crystal	case	method	remark	ΔE per O → NH substitution vs. the bare slab (NH3 in, H2O out, negative if favorable) [eV]
unsupported (001) nanosheet comprising 6 cationic layers of t-ZrO2 (P42/nmc)	indexed on a 3.6 × 3.6 × 5.2 Å cell, with 1 × (O replaced by NH) on each face per 26 Å² cell	HSE06 on r2SCAN+rVV10 geometries	not checked against measurements; the bare film is only metastable	1.049